DFT results

compound, space group, theory, E_form [eV/atom]
MgRh4Sn6, I-42m, DFT-r2SCAN, -0.46